{"formula": "BaTe3", "sg": "P-421m", "xc": "DFT (PBE)", "cell volume per atom [Å³/atom]": 36}
{"formula": "ordered ZnS0.5Te0.5 (11-20) surface", "sg": "R3m", "case": "8.1 Å thick layer", "xc": "PET-OMAD-S (machine-learned potential)", "surface energy per unit area [J/m2]": 0.3}
{"formula": "PbSrNb2O6", "sg": "Cmmm", "case": "O-site P (2-fold site), 1/18 substitution", "xc": "r2SCAN meta-GGA", "unit cell dimension a [Å]": 5.696, "unit-cell edge length b [Å]": 5.687, "cell parameter along the c axis [Å]": 8.512, "average nearest-neighbor distance at the 2-coordinate dopant site [Å]": 2.330, "relative change in mean atomic volume [%]": 3.901}
{"formula": "HfNiSi", "case": "(110) surface slab, film thickness ~10 Å, plane indexed on the ordered lattice, Pd replacing the outermost Hf atoms", "xc": "RPBE", "vacuum work function [eV]": 4.5}
{"formula": "ordered Zr0.5Ti0.5HfCN", "sg": "P4/mmm", "case": "neutral Hf vacancy defect, 32-atom simulation cell", "xc": "r2SCAN meta-GGA", "D(E) averaged from about 0.4 eV below to about 0.4 eV above EF [states/eV per atom]": 0.239}
{"formula": "ordered Hf0.5Zr0.5SiO4", "sg": "I-4m2", "case": "O-site N (site 1 of 2), 12.5% N doping", "xc": "DFT (PBEsol)", "total spin magnetic moment of the cell [Bohr magnetons]": 1, "largest local magnetic moment (spin contribution) [Bohr magnetons]": 0.277}
{"formula": "AlBN2", "sg": "P3m1", "xc": "PET-OMAD-S (machine-learned potential)", "E_f [eV/atom]": -1.1}
{"formula": "rhombohedral LaGaO3", "sg": "R-3c", "xc": "DFT (PBE)", "E_f [eV/atom]": -2.7}